Simulation summary

PBE+U gives NaCrF3 (Cmcm) a largest on-site spin moment of 3.618 Bohr magnetons. PET-OMat-S (machine-learned potential) gives ordered Ge1.5Si1.5N4 (No. 146) a ΔHf of -0.5 eV per atom. PBE predicts that V2AgLaO6 (No. 123) has a ΔHf of -2.3 eV per atom. SevenNet-0 (machine-learned potential) predicts that NbBiK2O6 (No. 123) has a C44 of 61.57 GPa, a ν (Hill average) of 0.209, a speed of sound (longitudinal, polycrystalline) of 6.245 km/s, a transverse wave speed cT in a polycrystalline solid of 3.789 km/s and a θD from elastic constants of 511.8 K.